Calculated properties

We ran HSE06 (partly with r²SCAN force constants) + T-matrix and Boltzmann transport on Sr replacing In in ZnInGaO4 (R3m, no. 160) (modeled as ordered, 1 x 10^20 defects per cm^3 of charge -1, ignoring phonon scattering by free carriers, mean over all directions) (remark: the same calculation in r2SCAN missed its lab check on dopants that give free carriers; the defect's scattering is probably a little low; the real, disordered material conducts heat much less well) and found that its κ_L (300 K, boundary MFP 20 nm) is 5.64 W/mK, its κ_L (300 K, boundary MFP 100 nm) is 10.0 W/mK and its κ_L (300 K, boundary MFP 1000 nm) is 16.6 W/mK.